Calculated properties

formula, symmetry, theory, ratio of bulk modulus to shear modulus, longitudinal wave speed cL [km/s], transverse acoustic velocity [km/s], average sound velocity [km/s], θD [K], minimum phonon thermal conductivity [W/m·K]
LiLuW2O8, P2/c, DFT (r2SCAN), 2.25, 4.59, 2.42, 2.71, 354, 1.0